Simulation summary

Within HSE06, CaCeReH6 (space group F-43m) is found to have a calculated band gap Eg of 2.64 eV.
HfO4Ti (space group P1) was studied in GW (G0W0 from r2SCAN), where its calculated band gap Eg equals 4.89 eV. Measurements on HfO4Ti (orthorhombic, Pbcn) find an optical gap of 3.42 eV (film, annealed, indirect allowed transition, XPS Hf:Ti 0.38:0.62, optical absorption).
BCo2GeLa (space group I4mm) was studied in HSE06, where its calculated band gap Eg equals 0.00 eV.
Within r2SCAN, SiSnY (space group Cmcm) is found to have a calculated band gap Eg of 0.00 eV.
Within r2SCAN+rVV10, BrF5Rb6 (space group C2/m) is found to have a calculated band gap Eg of 5.45 eV.
In2N2Sr (space group P63/mmc) was studied in HSE06, where its calculated band gap Eg equals 1.11 eV.
Within r2SCAN+rVV10, Al2Cl8GaIn (space group P-3m1) is found to have a calculated band gap Eg of 4.19 eV.
Ba4Cu2HgO10Tl2 (space group I4/mmm) was studied in HSE06, where its calculated band gap Eg equals 0.89 eV.